PET-MAD-S 1.6 (machine-learned potential) run on Al4NP2As (space group P-4m2, No. 115) finished: lowest zone-center optical phonon frequency (negative if imaginary) = 101.8 cm^-1